Q: What does rev-vdW-DF2//r2SCAN+rVV10 give for (2,4-dimethylpentadienyl)(ethylcyclopentadienyl)ruthenium adsorbed on a full inhibitor layer of acetylacetone (enol) (bound by Hacac + NH2* → C5H7O2* + NH3; 3.4 per nm²), less one molecule per cell, on amorphous Si3N4, surface groups: 4.3 NH2/nm² + 4.3 NH/nm² (in-plane cell area 1.16 nm²) (remark: not checked against measurements; crowded by its periodic images; one patch of a glass that a learned potential made; the slab has a lower form)?
A: The molecular adsorption energy (negative if bound) is -0.79 eV.

Q: What does ωB97M-V//r2SCAN+rVV10 give for H2 adsorbed on a full inhibitor layer of aniline (bound by aniline + OH* → C6H6N* + H2O; 4.5 per nm²) on a-Al2O3 with a surface OH coverage of 7.2 per nm² (in-plane cell area 1.11 nm²) (remark: r2SCAN+rVV10 missed its lab check on layers' densities and losses; one patch of a glass that a learned potential made; the slab has a lower form)?
A: The molecular adsorption energy (negative if bound) is -0.09 eV.